Pb₂FeAsO₆ (space group Fm-3m, No. 225)
functional: PET-OMat-S (machine-learned potential)
remark: not the ground state; without LO-TO splitting
highest phonon wavenumber at q = 0 (without LO–TO splitting): 728 cm⁻¹